According to r2SCAN+rVV10, a neutral Se atom on As's site in GaAs(111)B-2×2 free of foreign adsorbates (A = 1.66 nm² per surface cell) (remark: the dopant has lost some of that site's bonds) has a mean length of the Se atom's bonds to the host (in an adatom's place) of 2.40 Å.